Calculations on Co1 Ir3 Nb2 (space group R-3m) with SevenNet-0 (machine-learned potential) yield a bulk elastic modulus of 263 GPa.
With GGA-PBEsol, we obtain for TiCu2 (space group Fd-3m) a bulk elastic modulus of 149 GPa.
Calculations on AgCuIn2Te4 (space group I-42m) with GGA-PBEsol yield a bulk elastic modulus of 48 GPa.
With PET-MAD-S 1.6+D3(BJ) (machine-learned potential), we obtain for Ag1 Cu1 Fr2 Te4 Ti1 (space group C222) a bulk elastic modulus of 24 GPa.
With GGA-PBEsol, we obtain for Ga1 Mg1 Sn1 Y1 (space group Pmmm) a bulk elastic modulus of 63 GPa.
With GGA-PBEsol, we obtain for Ca1 Ga2 Ni1 Ru1 (space group I-4m2) a bulk elastic modulus of 95 GPa.
With PET-OMAD-S (machine-learned potential), we obtain for C1 Lu5 (space group R-3m) a bulk elastic modulus of 53 GPa.
Calculations on Al1 N2 Si1 Ti4 (space group P-6m2) with PET-MAD-S 1.6 (machine-learned potential) yield a bulk elastic modulus of 154 GPa.
With HSE06+D3(BJ), we obtain for O2 Pt3 S4 (space group R3) a bulk elastic modulus of 73 GPa.
Calculations on Ge1 Si1 Ti2 V2 (space group P4mm) with MACE-MPA-0 (machine-learned potential) yield a bulk elastic modulus of 148 GPa.
Calculations on Fe4 Si3 Ti1 (space group P4/mmm) with SevenNet-0 (machine-learned potential) yield a bulk elastic modulus of 299 GPa.
Calculations on La2 Zn1 (space group Cmcm) with r²SCAN yield a bulk elastic modulus of 38 GPa.
With GGA-PBEsol, we obtain for Au2 Mg1 Y1 Zn2 (space group P-3m1) a bulk elastic modulus of 94 GPa.
With HSE06, we obtain for Ag5 Sn1 (space group R32) a bulk elastic modulus of 82 GPa.
Calculations on Bi1 Ca3 H3 Sb2 Zn3 (space group R3) with LDA yield a bulk elastic modulus of 54 GPa.
With rVV10, we obtain for Br1 Cs1 I3 O1 Ta1 (space group P1) a bulk elastic modulus of 20 GPa.